DFT results

Calculations on the reaction Ga(acac)2* + F* + Sn(acac)2(g) → Ga(acac)3* + SnF(acac)(g) at a top Ga atom (originally bonded to 3 F and 2 O) on fluorinated beta-Ga2O3(010), 11.6 F/nm² (1.37 nm² cell) with RPBE//r2SCAN+rVV10 (remark: not checked against measurements; a state may be metastable; crowded by its periodic images; the surface is metastable, as it has a lower form) yield a reaction energy of ligand uptake of 1.44 eV. With HSE06, we obtain for Ni at the Hf position (Ni_Hf) in m-hafnium(IV) oxide (charge 0, spin 1, about C1 symmetry, nucleus: O with 1 Ni at 2.08 Å and 3 Hf at 2.09 to 2.20 Å, 2.08 Å from the atom with the most spin) (remark: the ground state is unsure) a smallest-magnitude principal value of the ¹⁷O hyperfine tensor of -20.9 MHz, a ¹⁷O HFC principal value Aii (second largest in magnitude) of -21.0 MHz, an oxygen-17 hyperfine interaction tensor eigenvalue farthest from zero of -39.7 MHz and an A_iso^core(¹⁷O) of 4.59 MHz. Calculations on gas-phase ligand exchange between RhCl(PF3)2 and Zn(C2H5)2 to form Rh(C2H5)(PF3)2 and Zn(C2H5)Cl with PBE0-D3(BJ)//ωB97X-D3(BJ) (remark: not checked against measurements) yield a ΔrH(298 K) of -97.8 kJ mol⁻¹. With optB88-vdW//rev-vdW-DF2, we obtain for the reaction 23 NiSi(s) + Ni(Me-amd)2(g) → 12 Ni2Si(s) + Si3N4(s) + 8 SiC(s) + 9 H2(g) (Me-amd: N,N'-dimethylacetamidinate) (remark: this method missed its lab check, putting depositions too far uphill) a ΔE_rxn (electronic) of -9.29 eV, a free energy of reaction, ΔGr, at 200 °C and a partial pressure of 1 bar for each gas of -14.75 eV, a free energy of reaction, ΔGr, at 300 °C and a partial pressure of 1 bar for each gas of -15.51 eV and a free energy of reaction, ΔGr, at 400 °C and a partial pressure of 1 bar for each gas of -16.26 eV. With ωB97M-V/SMD//B3LYP-D4 with 12 explicit outer waters, we obtain for aqueous [Ru(NH3)2(OH)(H2O)3]²⁺ (octahedral, doublet) a net intrinsic atomic orbital charge of the outer-sphere water molecules of 0.33 e. Calculations on hexagonal pentatitanium trisilicide ((10-10) top surface, current along [0001], single crystal with fully diffuse surfaces) with r2SCAN + a Boltzmann size-effect model (remark: not checked against measurements; its bulk resistivity comes from a calculation that missed its lab check) yield a square-wire resistivity at 295 K and 5 nm linewidth of 43.0 μΩ-cm, a square-wire resistivity at 295 K and 10 nm linewidth of 36.8 μΩ-cm and a square-wire resistivity at 295 K and 20 nm linewidth of 33.5 μΩ-cm. Calculations on gaseous CuCl2 (name: copper dichloride) with PBE0-D3(BJ)//ωB97X-D3(BJ) (remark: not checked against measurements; the double hybrid and the other functionals disagree) yield a VEA of 3.93 eV, an adiabatic EA of 3.97 eV and a vertical detachment energy of the anion of 4.11 eV. With HSE06-D3(BJ)//r2SCAN+rVV10, we obtain for the reaction O-H* + MoCl5 → O-MoCl4* + HCl at a full inhibitor layer of 1-octanethiol (bound by OctSH + OH* → C8H17S* + H2O; 4.5 per nm²) on amorphous Al2O3 film surface with an areal OH density of 7.2/nm² (1.11 nm² cell) (remark: not checked against measurements; a higher saddle may lie on the way; from a constrained structure, not a true saddle; its electronic state is in doubt; one patch of a glass that a learned potential made; the slab has a lower form) an ETS relative to the separated reactants of 1.74 eV, an activation barrier from the adsorbed state of 2.28 eV and an inhibitor-induced shift in transition-state energy (inhibited minus uninhibited surface, each at its best site) of 3.18 eV. Calculations on an O atom (bonded to 1 In, 1 Ga and 2 Zn at 1.92 to 2.13 Å) in amorphous InGaZnO4 (cooled at 3 K/ps) (defect-free, quenched sample 7) with HSE06 on r2SCAN geometries (remark: such values missed their lab check; a learned potential made the glass) yield a ¹⁷O quadrupolar coupling constant C_Q of -2.23 MHz. Calculations on the band of the antisymmetric Mo-Cl stretch of Cl bonded to Mo (mixed with the skeletal bend at Mo bonded to three Cl and two N; skeletal bend at Si bonded to four N; one mode per cell) at the reacting site after the step N-MoCl4* + NH3 → N-MoCl3(NH2)* + HCl (earlier: MoCl5 binds at N-H and loses Cl as HCl; one surface proton had also moved) on β-Si3N4(0001) with NH2 and NH coverages of 6.0 and 6.0 nm⁻² (1.5 nm² cell) with r2SCAN+rVV10 (remark: such values missed their lab check in r2SCAN+rVV10; the product may have lower forms; less sure, as it couples to atoms that were held) yield a harmonic frequency ω of 325 cm⁻¹ and a harmonic wavenumber ν̃ of the deuterated analogue (D instead of H) of 325 cm⁻¹. Calculations on CCCC(a) → CCC(a) + C(a) on PtSi(011) (Si termination, b < a < c) with r2SCAN+rVV10//rev-vdW-DF2 (remark: not checked against measurements; the surface itself rearranges) yield a ΔrE for separately adsorbed species of 2.15 eV. With rev-vdW-DF2, we obtain for InMe3 on the adsorbate-free Pd(111) surface (coverage 0.95 per nm², reacted: split into InCH3 (on Pd) and 2 × CH3 (on Pd), 2 In-C bonds opened) a length of the shortest adsorbate-to-surface In-Pd bond of 2.60 angstrom. With rev-vdW-DF2, we obtain for Ir(CH2CCH2) on the Si-terminated IrSi(011) surface (axes b < a < c) a d(Ir_ads–Si_surf), shortest of 2.30 angstrom, a shortest iridium-iridium bond from adsorbate to surface of 2.69 angstrom, a d(C_ads–Si_surf), shortest of 1.92 angstrom, a d(C_ads–Ir_surf), shortest of 2.10 angstrom, a largest C-H bond length inside the adsorbate of 1.10 angstrom and a largest Ir-C bond length inside the adsorbate of 2.20 angstrom. With r2SCAN+rVV10, we obtain for a neutral As atom on Si's site in (2×1) phase of H-covered Si(001) (2.36 nm² cell) an average As–host bond length for As in the sixth atomic layer of 2.42 angstrom, a mean length of the As atom's bonds to the host (in the ninth atomic layer) of 2.42 Å and a mean length of the As atom's bonds to the host (in the top atomic layer, without that site's H) of 2.42 Å. With optB88-vdW//rev-vdW-DF2, we obtain for the reaction Ni(EtCp)* + H* → Ni* + EtCpH* on Ni-terminated δ-Ni2Si(100) (axes b < a < c) (EtCpH: 1-ethylcyclopentadiene) (remark: this method puts whole depositions too far uphill) a ΔrE for separately adsorbed species of -0.07 eV. Calculations on the etch step (*Si)2(*SiH)SiF + HF(g) + H2O(g) → (*Si)2SiF2 + *SiH2 + H2O(g) (HF breaking the Si-Si dimer bond, with H2O as the proton's relay; biaxially strained by +2%) on Si(100)-(2×1), with one H on each dimer atom (1.23 nm² cell) with r2SCAN+rVV10 yield a change in perpendicular dipole moment per cell from the starting surface to the end of the step (positive towards the vacuum, any evolved gas removed) of -0.01 e Å.